We ran DFT (r2SCAN) on TeO2 [C2] and found that its mean longitudinal polar phonon is 57 meV.